amorphous phase of InGaZnO4 (3 K/ps quench), Zn atom (bonded to 4 O; 3.31 Å from the defect) at an O vacancy (charge +2; the missing O was bonded to 2 Ga and 1 Zn; nearest metals Ga at 1.9 Å, Zn at 1.9 Å, Ga at 2.0 Å, Zn at 3.2 Å and Zn at 3.3 Å)
functional: DFT (r2SCAN)
remark: not checked against measurements; a learned potential made the glass; without the cell's charged background, about 0.2 eV higher per unit of positive charge; with the core hole its sign may differ
Zn 1s binding energy shift in the initial-state approximation, relative to the Zn mean in the pristine film: -0.11 eV
Zn 1s BE shift (initial state only, same atom, defective minus pristine): -0.01 eV